WC run on L12 Pt3Sn (Pm-3m), Zn substituting for Pt, 1 in 24 finished: near-Fermi-level density of states (DOS, window half-width ≈ 0.4 eV) = 0.333 states/eV per atom
SCAN run on ordered Bi₂S₂.₅Se₀.₅(010) surface (C2/m), 8.1-Å-thick slab finished: conduction band minimum below the vacuum level = 4.63 eV
r²SCAN+D3(BJ) run on Fe8S4TeSe3 (I4mm) finished: near-Fermi-level density of states (DOS, window half-width ≈ 0.4 eV) = 0.646 states/eV per atom, formation energy referenced to the P4mm phases of Fe₂SSe and Fe₂STe = 1.629 meV atom⁻¹
r²SCAN run on ordered In₀.₅Ga₀.₃₇₅Al₀.₁₂₅As (Pm), neutral antisite gallium on the arsenic sublattice (site 2 of 8), supercell size: 32 atoms, reference: pure elements (remark: doubtful) finished: formation energy = 2.11 eV
r²SCAN run on Na₂CdTiO₄(100) surface (I-4), 10.2-Å-thick slab finished: surface energy σ = 0.95 J/m²
r²SCAN+D3(BJ) run on In₅GaTeSe₅ (Cm) finished: volume per atom = 29.9 Å³/atom
LDA (VWN) run on WHfSiGe₃ (C2) finished: near-Fermi-level density of states (DOS, window half-width ≈ 0.4 eV) = 0.304 states/eV per atom
BEEF-vdW run on ordered AlP₀.₄As₀.₆(100) surface (C2), 17.7-Å-thick slab finished: IP = 5.23 eV
HSE06 run on MoW2Ni3P3 (Amm2) finished: near-Fermi-level density of states (DOS, window half-width ≈ 0.4 eV) = 0.430 states/eV per atom, formation energy referenced to the P-62m phases of WNiP and MoNiP = -3.885 meV atom⁻¹
r²SCAN run on ScV₄Al₈ (I4/mmm), silicon-on-aluminum substitution (10-fold site), sublattice concentration 1/16 finished: substitutional energy = -0.38 eV
r²SCAN run on BaPbHgO2Br2 (Cm) finished: formation energy per atom = -1.68 eV atom⁻¹
GGA-PBEsol run on La₃BiO₆ (R-3), praseodymium-on-lanthanum substitution, sublattice concentration 1/12 finished: cell parameter a = 10.16 Å, c lattice constant = 11.86 Å, mean dopant-site bond length (CN = 6) = 2.387 Å, per-atom volume change ΔV/V_0 = -0.463 %
GGA-PBEsol run on NbVB (I4/mmm) finished: lowest Γ-point phonon frequency excluding acoustic modes (imaginary reported as negative) = 185.6 cm⁻¹
N12 run on La4Rh (I41/amd), Ca substituting for La, 1 in 24 finished: near-Fermi-level density of states (DOS, window half-width ≈ 0.4 eV) = 1.512 states/eV per atom
r²SCAN+rVV10 run on V2O5 (P-1), Re substituting for V (5-fold site), 1 in 8 finished: net spin magnetization integrated over the cell = 2.001 μ_B, largest single-site spin moment (m_max) = 0.705 μ_B
r²SCAN run on beta-RhBi₂, neutral oxygen interstitial, simulation box of 24 atoms finished: near-Fermi-level density of states (DOS, window half-width ≈ 0.4 eV) = 0.381 states/eV per atom